Computed values

crystal, symmetry, functional, ΔE_f [eV atom⁻¹]
monoclinic Sb4O5Br2, P21/c, r2SCAN+rVV10, -1.30
trigonal ZnEu2Na2O5, P3m1, DFT (r2SCAN), -2.35